rev-vdW-DF2//r2SCAN+rVV10 predicts that the etch step (*Si)3Si• + ClF3(g) → (*Si)3SiF + ClF2(g) (the dangling bond taking F from ClF3) on Si(111) surface with each topmost Si atom bonded to one H atom (1.15 nm² slab model) (remark: not checked against measurements; other bonds change too) has a reaction energy (from the separated reactants to the separated products) of -3.61 eV and a reaction energy (from the separated reactants to the adsorbed products, before desorption) of -3.06 eV.

RPBE//rev-vdW-DF2 predicts that the reaction SiFI* → SiF* + I* on Si-terminated NiSi2(111) (remark: not checked against measurements) has a reaction energy (each species adsorbed separately) of -0.10 eV.

rev-vdW-DF2 on r2SCAN+rVV10 geometries gives the reaction Ga-O + H2O → Ga-OH + H-O of one molecule with one Ga-O bond in Ga₂O₃ with an amorphous structure (single typical site: bond length 1.84 Å, Ga under attack with 4 O neighbors, departing O with 3 Ga neighbors and angles to the bond of 114° and 114°) (remark: the same calculation in r2SCAN+rVV10 missed its lab check on reaction energies; a learned potential made the glass; other bonds change too; the search is unsure in glasses with a metal; the attacked bond doesn't fully break) a reaction energy (from the free gas and the empty glass, negative if favourable) of 0.05 eV.

optB88-vdW//rev-vdW-DF2 predicts that Cl loss from adsorbed SiCl₂N(C(CH₃)(NCH(CH₃)₂))(CH(CH₃)₂) to give SiClN(C(CH₃)(NCH(CH₃)₂))(CH(CH₃)₂)* and Cl* on the Si termination of CoSi₂(111) (remark: not checked against measurements) has a reaction energy (each species adsorbed separately) of 0.09 eV.

rev-vdW-DF2//r2SCAN+rVV10 predicts that the etch step *AlF + *F → AlF2(g) (the Al is an adatom, and takes F from the terrace) on Al(111) with a terrace F coverage of 3.6 nm⁻² (A = 1.10 nm² per surface cell) (remark: not checked against measurements; the open-shell product is less sure) has a reaction energy (to the separated products) of 1.58 eV and a desorption energy of the gaseous product of 2.11 eV.

optB88-vdW//r2SCAN+rVV10 predicts that the reaction NH2* + triazole → C2H2N3* + NH3 (triazole = 1,2,4-triazole) on a-Si₃N₄ with 4.3 NH₂/nm² and 4.3 NH/nm² (slab cell with a surface area of 1.16 nm²) (remark: not checked against measurements; its edge-sharing tetrahedra may be unusually reactive; one patch of a glass that a learned potential made; the slab has a lower form) has a reaction energy (from the separated reactants to the adsorbed products) of -0.84 eV, a reaction energy (from the separated reactants to the separated products) of -0.36 eV and a desorption energy of the gaseous product of 0.48 eV.

rev-vdW-DF2//r2SCAN+rVV10 gives the reaction HfI4 → HfI3* + I* on clean C54-TiSi₂(001) (slab cell with a surface area of 1.57 nm²) (remark: not checked against measurements; other bonds change too; the slab has a lower form) a reaction energy (from the separated reactants to the adsorbed products) of -4.35 eV.

RPBE//r2SCAN+rVV10 gives the reaction O-H* + O-W(NtBu)2(NMe2)* → (O)2W(NtBu)2* + HNMe2 (later ligand exchange; following O-H* + W(NtBu)2(NMe2)2 → O-W(NtBu)2(NMe2)* + HNMe2; the grafted W is bonded to one O and one OH of the surface) on amorphous InGaZnO4 with 6.9 OH per nm² (1.16 nm² cell) (remark: not checked against measurements; one patch of a glass that a learned potential made) a reaction energy (to the separated products) of -0.59 eV and a reaction energy (to the adsorbed products, before desorption) of 0.69 eV.

r2SCAN+rVV10//rev-vdW-DF2 predicts that the surface reaction CH₃N_ads → CH₂N_ads + H_ads on single-crystal Ru(0001) (remark: not checked against measurements) has a reaction energy (each species adsorbed separately) of -0.13 eV.

r2SCAN+rVV10 predicts that the reaction EtOH → OEt* + H* (by O-H scission; EtOH = ethanol) on amorphous Ta₂O₅ with 4.7 OH/nm² (slab cell with a surface area of 1.27 nm²) (remark: not checked against measurements; one patch of a glass that a learned potential made; the slab has a lower form) has a reaction energy (from the separated reactants to the adsorbed products) of -1.06 eV.

rev-vdW-DF2 predicts that the reaction Al(CH3CH(CH2)CH3)I* → AlI* + CH3CH(CH2)CH3* on Al-terminated θ-CuAl2(001) (remark: this method puts whole depositions too far uphill) has a reaction energy (each species adsorbed separately) of 0.24 eV.

r2SCAN+rVV10//rev-vdW-DF2 gives the reaction Al(CH3)2I* → Al(CH3)I* + CH3* on Cu(111) (remark: this method puts whole depositions too far uphill; a bond is so stretched that an adsorbate may be little more than its pieces) a reaction energy (each species adsorbed separately) of 0.25 eV.

rev-vdW-DF2 gives the reaction SiH3I* → SiH2I* + H* on Si-terminated TaSi2(10-12) (remark: not checked against measurements) a reaction energy (each species adsorbed separately) of -1.06 eV.

optB88-vdW//r2SCAN+rVV10 gives the reaction O-H* + HBpin → O-B(pin)* + H2 (HBpin = pinacolborane) on methylated amorphous SiO₂ with 2.8 Si-CH₃/nm² and 1.4 OH/nm² (model of SiOCH) (slab cell with a surface area of 1.45 nm²) (remark: not checked against measurements; one patch of a glass that a learned potential made; the slab may have a lower form) a reaction energy (from the separated reactants to the adsorbed products) of -1.47 eV, a reaction energy (from the separated reactants to the separated products) of -1.34 eV and a desorption energy of the gaseous product of 0.13 eV.

rev-vdW-DF2 predicts that the dissociation step *SiCl₃CH₃ → *CH₃ + *SiCl₃ on the (111) facet of NiSi terminated by both Ni and Si (remark: not checked against measurements) has a reaction energy (each species adsorbed separately) of -1.17 eV.

RPBE//rev-vdW-DF2 gives CH₂* → CH* + H* on the Si-terminated Mo₃Si(110) surface (remark: not checked against measurements) a reaction energy (each species adsorbed separately) of 0.45 eV.

rev-vdW-DF2 gives the dissociation of SiHOH* into SiOH* and H* on Si-terminated hexagonal MoSi₂(101̄1) (remark: not checked against measurements) a reaction energy (each species adsorbed separately) of -0.26 eV.

r2SCAN+rVV10 gives the reaction O-H* + Hf(OiPr)4 → O-Hf(OiPr)3* + iPrOH (Hf(OiPr)4 = tetraisopropoxohafnium) on amorphous MoO3 with 4.1 OH per nm² (a model of molybdenum's native oxide) (1.46 nm² cell) (remark: not checked against measurements; one patch of a glass that a learned potential made) a reaction energy (from the separated reactants to the adsorbed products) of -1.94 eV, a reaction energy (from the separated reactants to the separated products) of -0.98 eV and a desorption energy of the gaseous product of 0.96 eV.

RPBE//rev-vdW-DF2 gives the reaction SiF3CH3* → SiF2CH3* + F* on W(110) (remark: not checked against measurements) a reaction energy (each species adsorbed separately) of -0.24 eV.

r2SCAN+rVV10 predicts that the etch step *MoO2 + *O → MoO3(g) (the Mo is an adatom, and takes O from the terrace) on Mo(110) with 3.6 O per nm² on its terrace (1.12 nm² cell) (remark: not checked against measurements; its electronic state is in doubt) has a reaction energy (to the adsorbed product in its lowest form found) of 0.71 eV and a desorption energy of the gaseous product (from its lowest adsorbed form found) of 6.83 eV.

r2SCAN+rVV10 predicts that the reaction Hf-O + H2O → Hf-OH + H-O of one molecule with one Hf-O bond in HfO₂ with an amorphous structure (local geometry of one site picked for low-energy transition and final states: 1.92 Å bond from the attacked Hf (7 O ligands) to the leaving O (bound to 2 Hf, 113° apart)) (remark: this method missed its lab check on reaction energies; a learned potential made the glass; other bonds change too; the search is unsure in glasses with a metal; the attacked bond doesn't fully break) has a reaction energy (from the free gas and the empty glass, negative if favourable) of -1.42 eV.

r2SCAN+rVV10 gives the reaction P-O + HCl → P-Cl + H-O of one molecule with one P-O bond in phosphosilicate glass with one P to eight Si (modelled as Si32P4O74) (lowest found in a search over such bonds) (remark: this method missed its lab check on reaction energies; the glass is a bond-switching model) a reaction energy (from the free gas and the empty glass, negative if favourable) of -0.23 eV.

optB88-vdW//rev-vdW-DF2 gives the surface reaction SiI₂* → SiI* + I* on the Si-terminated PtSi(011) surface (axes b < a < c) (remark: not checked against measurements) a reaction energy (each species adsorbed separately) of -0.48 eV.

optB88-vdW//rev-vdW-DF2 predicts that the bond scission of adsorbed Ta(CH₃)₂ that gives Ta(CH₃)* and CH₃* on the Al-terminated (110) surface of Al₃Ta (remark: this method puts whole depositions too far uphill) has a reaction energy (each species adsorbed separately) of 0.49 eV.

r2SCAN+rVV10//rev-vdW-DF2 gives the dissociation step *Ti(NH)F₃ → *TiF₃ + *NH on the (100) facet of TiN terminated by both N and Ti (remark: this method puts whole depositions too far uphill) a reaction energy (each species adsorbed separately) of 2.24 eV.

rev-vdW-DF2//r2SCAN+rVV10 gives the reaction O-H* + WF6 → O-WF5* + HF at a full inhibitor layer of bis(dimethylamino)dimethylsilane (bound by SiMe2(NMe2)2 + H* → SiC4H12N* + C2H7N; 1.8 per nm²) on amorphous Al2O3 with 7.2 OH per nm² (1.11 nm² cell) (remark: not checked against measurements; one patch of a glass that a learned potential made; the slab has a lower form) a reaction energy (from the separated reactants to the adsorbed products) of -0.37 eV and a reaction energy (from the separated reactants to the separated products) of -0.83 eV.

r2SCAN+rVV10//rev-vdW-DF2 predicts that the ligand-loss step on Al/Ir-terminated IrAl(110) (Ir(CH₃C(CH₂)CH₃)(CO)₃* → Ir(CO)₃* + CH₃C(CH₂)CH₃*) (remark: this method puts whole depositions too far uphill) has a reaction energy (each species adsorbed separately) of -0.57 eV.

r2SCAN+rVV10//rev-vdW-DF2 predicts that the reaction cyclo[C(CH)CCHCHCH]* → cyclo[CCCHCHCH]* + CH* on Al/Sc-terminated Al3Sc(111) (remark: not checked against measurements) has a reaction energy (each species adsorbed separately) of 0.04 eV.

rev-vdW-DF2 predicts that the reaction CH₂C(CH₂)NC(CH₃)NCCH₂* → CH₃C(N)NC(CH₂)CH₂* + CH₂C* on Ni-terminated δ-Ni₂Si(100) (axes b < a < c) (remark: not checked against measurements) has a reaction energy (each species adsorbed separately) of 0.01 eV.

optB88-vdW//r2SCAN+rVV10 predicts that the reaction Ru(tmm)(CO)3 → Ru(tmm)(CO)2* + CO* (Ru(tmm)(CO)3 = tricarbonyl(trimethylenemethane)ruthenium) on clean Ir(111) surface (slab cell with a surface area of 1.02 nm²) (remark: not checked against measurements) has a reaction energy (from the separated reactants to the adsorbed products, with the surface annealed) of -3.59 eV.

HSE06-D3(BJ)//r2SCAN+rVV10 predicts that the reaction Ge (second layer) + Si (top layer) → Ge (top layer) + Si (second layer) (direct exchange between the top two layers; the two bonded atoms swap places directly, with no adatom or vacancy to help) on clean Si(001)-(2×1) under +1.5% biaxial strain (lateral cell area of 2.44 nm²) (remark: not checked against measurements; a bare dimer is flat rather than buckled in some state; on this stretched face a flat dimer may be lower) has a reaction energy of -0.29 eV.

r2SCAN+rVV10//rev-vdW-DF2 gives the reaction CO2* → CO* + O* on Ni(111) (remark: not checked against measurements) a reaction energy (each species adsorbed separately) of -1.22 eV.